[r2SCAN meta-GGA] TiWAl₂ (I4/mmm, no. 139): density = 7.69 g/cm³, energy relative to competing phases = 91 meV/atom, cohesive energy = 5.22 eV per atom, density of states at the Fermi level = 0.48 per eV per atom
[r2SCAN+rVV10] RaCN₂ (R-3m, no. 166): density = 5.07 g/cm³, energy relative to competing phases = 19 meV/atom, cohesive energy = 5.61 eV per atom
[r2SCAN meta-GGA] PaTa₂ (I4/mmm, no. 139): density = 16.34 g/cm³, energy relative to competing phases = 78 meV/atom, cohesive energy = 7.36 eV per atom, density of states at the Fermi level = 1.36 per eV per atom
[r2SCAN meta-GGA] CaTiO3 (R-3): density = 3.73 g/cm³, energy relative to competing phases = 49 meV/atom, cohesive energy = 6.46 eV per atom; vs measured: CaTiO3 (Pnma): density = 3.98 g/cm³ (298 K)
[r2SCAN meta-GGA] Na₇Li (P4/mmm, no. 123): density = 0.98 g/cm³, energy relative to competing phases = 15 meV/atom, cohesive energy = 1.13 eV per atom, density of states at the Fermi level = 0.43 per eV per atom
[r2SCAN meta-GGA] Be27PoS26 (F-43m): density = 2.67 g/cm³, energy relative to competing phases = 25 meV/atom, cohesive energy = 4.51 eV per atom
[r2SCAN meta-GGA] Mg₉In₁₄GeS₃₂ (P1, no. 1): density = 3.90 g/cm³, energy relative to competing phases = 31 meV/atom, cohesive energy = 3.66 eV per atom
[r2SCAN+rVV10] Ba₅AgSi₂O (I4/mcm, no. 140): density = 4.87 g/cm³, energy relative to competing phases = 94 meV/atom, cohesive energy = 3.87 eV per atom, density of states at the Fermi level = 0.54 per eV per atom
[r2SCAN meta-GGA] Ni3RuPt2 (C2/m): density = 14.18 g/cm³, energy relative to competing phases = 88 meV/atom, cohesive energy = 5.28 eV per atom, density of states at the Fermi level = 0.97 per eV per atom
[r2SCAN+rVV10] CsBeAlTe₃ (C2/c, no. 15): density = 4.61 g/cm³, energy relative to competing phases = 11 meV/atom, cohesive energy = 3.46 eV per atom
[r2SCAN meta-GGA] Zr₂WCd₂ (I4/mmm, no. 139): density = 9.54 g/cm³, energy relative to competing phases = 120 meV/atom, cohesive energy = 4.32 eV per atom, density of states at the Fermi level = 0.59 per eV per atom
[r2SCAN meta-GGA] Mg2PdO4 (Imma): density = 4.77 g/cm³, energy relative to competing phases = 17 meV/atom, cohesive energy = 4.63 eV per atom